First-principles data

When an O atom (bonded to 1 In, 1 Ga and 1 Zn; to 1 In, 2 Ga and 1 Zn without the defect; 1.43 Å from the defect) at an O vacancy (charge +2; the missing O was bonded to 1 In and 2 Ga; nearest metals Ga at 2.1 Å, In at 2.2 Å, Ga at 2.4 Å, Zn at 3.0 Å and Ga at 3.0 Å) in non-crystalline InGaZnO$_{4}$ formed by cooling at 270 kelvin per picosecond is calculated with LAK on r2SCAN geometries (remark: such values missed their lab check; a learned potential made the glass; includes a lasting rearrangement of the glass), the ¹⁷O QCC (C_Q) is 4.15 MHz.